Simulation summary

| Formula | Space group | Method | Magnetic moment [μB per atom] |
|---|---|---|---|
| CaLu2O4 | Pnma | r2SCAN+rVV10 | 0.00 |
| tetragonal AsGeNb | P4/nmm | r2SCAN | 0.00 |
| orthorhombic Ca2N3P | Cmc2_1 | r2SCAN | 0.00 |
| hexagonal InS2Sc | P6_3/mmc | r2SCAN | 0.00 |
| tetragonal BaCu5La4O13 | P4/m | r2SCAN | 0.00 |
| monoclinic Br2ClFHg2 | Cm | r2SCAN+rVV10 | 0.00 |
| cubic BrClNb | F-43m | HSE06+D3 | 0.00 |
| tetragonal As3Ga4S2Tl | P-4m2 | r2SCAN+rVV10 | 0.00 |
| monoclinic Sr(H2PO2)2 (strontium hypophosphite) | C2/c | r2SCAN+rVV10 | 0.00 |
| tetragonal GaHfTe | P4/nmm | r2SCAN+rVV10 | 0.00 |
| trigonal AgAlSe2 (silver aluminum selenide) | P3m1 | r2SCAN+rVV10 | 0.00 |
| rhombohedral Bi2MgTiO6 (bismuth magnesium titanate) | R3 | r2SCAN | 0.00 |
| tetragonal Cl6LiLuRb2 | I4/m | r2SCAN+rVV10 | 0.00 |
| orthorhombic Au2CrO6 | Ccce | r2SCAN+U | 0.00 |
| tetragonal ordered USb0.5As1.5 | P-4m2 | r2SCAN | 0.00 |
| rhombohedral CsI2In | R-3m | r2SCAN+rVV10 | 0.00 |